Computed values

Crystal; Space group; Case; Functional; Remark; Formation enthalpy [eV]
NiHf5Sb3; P63/mcm; neutral nitrogen interstitial, 36-atom supercell, elemental reference states; MS1; doubtful: it includes the strain energy of another functional's geometry; -1.3